Simulation summary

| formula | symmetry | theory | result |
|---|---|---|---|
| LiNbO2 | R3m | DFT (r2SCAN) | ab-plane hole mass 0.58 m₀; hole effective mass along the c axis 1.4 m₀ |
| Ca2BiTaO6 | Cmc21, #36 | DFT (r2SCAN) | hole effective mass along the c axis 2.3 m₀; effective mass of holes in the b direction 7.8 m₀; m*_h,a 18 m₀ |